Simulation summary

[a mean-field microkinetic model on RPBE//rev-vdW-DF2 (worse than guessing on published processes)] two-step thermal ALD of Ru on Ru(0001), with a [RuCl2(CO)3]2 dose followed by a (CH3)2NNH2 dose, doses: 10 Pa for 2 s then 100 Pa for 10 s, with 5 s purges (remark: this model missed its lab check; the model has no sink for the precursor's carbon, so any that stays limits growth; unlimited, CVD-like growth from an endless supply of gas): net per-cycle Ru growth at 400 °C = 1.9 atoms/nm²